Computed values

According to HSE06, F on O's site next to Hf on Zr's site in monoclinic ZrO2 [P21/c] (charge 0, spin 1/2, on the O site with 3 Zr at a mean 2.09 Å, about C1 symmetry, nucleus: Zr with 7 O at 2.04 to 2.28 Å, 3.37 Å from the atom with the most spin) (remark: hardly checked against measurements for such a metal; much of the isotropic part may be the PAW potential's error; the isotropic part is numerically unsure by about 3 MHz; the orbital term is left out, and may be large; the isotropic part lacks core polarization) has a smallest-magnitude principal value of the ⁹¹Zr hyperfine tensor of 7.30 MHz, a ⁹¹Zr principal hyperfine coupling constant of intermediate magnitude of 10.0 MHz and a zirconium-91 principal hyperfine coupling (largest in magnitude) of 12.3 MHz.